DFT results

We ran r²SCAN on monoclinic HfTi2Rh4In [C2/m] and found that its density of electronic states g(E) within roughly 0.4 eV on either side of the Fermi level is 0.806 states/eV per atom.
When a neutral P vacancy (next to 4 La and 2 Y) in LaYP2 [P4/mmm] (32-atom cell, from the pure elements) is calculated with PET-OMat-S (machine-learned potential), the defect formation enthalpy ΔH_f is 2.5 eV.
When the (100) surface of V2Sn [I4/mmm] (8.1 Å film) is calculated with r²SCAN, the density of electronic states g(E) within roughly 0.2 eV on either side of the Fermi level is 0.823 states/eV per atom.
We ran MS-B86bl on tetragonal SrRh2SiAs [I4mm] and found that its density of electronic states g(E) within roughly 0.2 eV on either side of the Fermi level is 0.491 states/eV per atom.
When a neutral missing Pt atom (site 1 of 2) in tetragonal Y4RuPt3 [P4/mmm] (32-atom cell) is calculated with PBEsol, the density of electronic states g(E) within roughly 0.4 eV on either side of the Fermi level is 0.484 states/eV per atom.
We ran HSE06 on a neutral missing Ti atom in orthorhombic Ti2VGe6 [C222] (36-atom cell) and found that its density of electronic states g(E) within roughly 0.4 eV on either side of the Fermi level is 0.333 states/eV per atom.
We ran r²SCAN on trigonal PbRu2O6 [P-31m] and found that its E_form is -1.1 eV per atom.
When neutral antisite K on the Cs sublattice in tetragonal CsK2PdF5 [P4/mbm] (36-atom cell) is calculated with HSE06, the calculated largest gap near E_F is 4.734 eV and the calculated HOMO-LUMO energy gap ΔE_HL is 4.734 eV.
When substitutional Li on the Mg site in tetragonal CaMg2Y3 [P4/mmm] (1 in 8) is calculated with r²SCAN, the substitutional energy is 0.6 eV.
When a neutral Pd vacancy (site 3 of 4) in Pd5Bi2 [P-1] (28-atom cell, Bi-rich) is calculated with HSE06 (remark: doubtful: it includes the strain energy of another functional's geometry), the defect formation enthalpy ΔH_f is 0.1 eV.
When a neutral La self-interstitial in tetragonal ordered LaAu2In0.5Ga1.5 [P-4m2] (30-atom cell) is calculated with r²SCAN, the maximum host-atom displacement Δr_max is 2.271 Å.
When orthorhombic Hf3Ti2W [Cmmm] is calculated with r²SCAN (remark: doubtful: the cell and its end members may not have kept one structure), the formation energy referenced to the Cmmm phases of Ti5W and Hf5W is 44.16 meV/atom.
When a neutral W vacancy in MgZn2WO6 [R3] (40-atom cell) is calculated with PBEsol, the net spin magnetisation per cell is 6 μ_B and the highest spin magnetic moment among all atomic sites is 0.616 μ_B.
We ran PBEsol on the (101) surface of NbRu3Ge2 [P4/mmm] (8.6 Å film) and found that its density of electronic states g(E) within roughly 0.2 eV on either side of the Fermi level is 0.664 states/eV per atom.
When a neutral missing Ru atom (next to 6 Hf and 2 Nb) in orthorhombic Hf5NbRu6 [Immm] (24-atom cell, from the pure elements) is calculated with PBEsol, the defect formation enthalpy ΔH_f is 1.9 eV.
When the (100) surface plane of orthorhombic PtGeS [Pca21] (11.7 Å film) is calculated with r²SCAN, the E_vac − E_VBM is 5.1 eV.
When a neutral missing Se atom (site 2 of 4) in trigonal TaSn2S2Se4 [P3m1] (36-atom cell, from the pure elements) is calculated with r2SCAN+D3(BJ), the defect formation enthalpy ΔH_f is 1.7 eV.
We ran r²SCAN on a neutral missing Cr atom in tetragonal YMnCrSi2 [I-4m2] (25-atom cell) and found that its density of electronic states g(E) within roughly 0.4 eV on either side of the Fermi level is 0.395 states/eV per atom, its spin polarisation near the Fermi level is -10.93 %, its net spin magnetisation per cell is 4.295 μ_B and its highest spin magnetic moment among all atomic sites is 3.460 μ_B.
When Hf3Ti4N7 [R-3m] is calculated with SevenNet-l3i5 (machine-learned potential), the shear modulus (VRH average) is 128.0 GPa, the Young's modulus E in the Hill approximation is 331.3 GPa, the single-crystal elastic constant C11 is 417.4 GPa, the single-crystal elastic constant C12 is 180.8 GPa, the single-crystal elastic constant C13 is 197.4 GPa and the single-crystal elastic constant C33 is 428.7 GPa.
We ran PBEsol on the (10-10) surface of CsNiI3 [P63/mmc] (13.7 Å film) (remark: not the ground state) and found that its highest spin magnetic moment among all atomic sites is 1.236 μ_B.
We ran r2SCAN+SOC on hexagonal Zr6SiSb2 [P-62m] and found that its density of electronic states g(E) within roughly 0.2 eV on either side of the Fermi level is 0.379 states/eV per atom.
We ran PET-OMat-S (machine-learned potential) on a neutral Cd-on-Te antisite (next to 6 Pb) in Pb5CdSe3Te3 [P1] (24-atom cell, from the pure elements) and found that its defect formation enthalpy ΔH_f is 1.8 eV.
We ran HSE06+D3 on orthorhombic H2HgNCl [Pmma] and found that its calculated E_g^dir is 3.973 eV.
When a neutral H interstitial in D019 Mg3Y (24-atom cell, Mg-rich) is calculated with HSE06 (remark: doubtful: it includes the strain energy of another functional's geometry), the defect formation enthalpy ΔH_f is -0.5 eV.